Computed values

## MgPb₄Se₅ (R3̄m)
MACE-MPA-0 (machine-learned potential) results
compression modulus: 47 GPa

## Sc3Zn4Si2 (P-62m)
r2SCAN results
compression modulus: 102 GPa

## Cu₈Ru (I4/mmm)
r2SCAN results
compression modulus: 176 GPa

## HfPd2O6 (P-31m)
PBEsol results
compression modulus: 219 GPa

## MgSbF₅ (Immm)
PET-MAD-S 1.6 (machine-learned potential) results
compression modulus: 35 GPa

## Ba₄Pd₄Li₃CuZn₄ (R3m)
r2SCAN results
compression modulus: 42 GPa

## YS2 (C2/m), on the lattice of LuS2
MACE-MPA-0 (machine-learned potential) results
compression modulus: 87 GPa

## Ca5Pb4Al (P4/mmm)
r2SCAN results
compression modulus: 39 GPa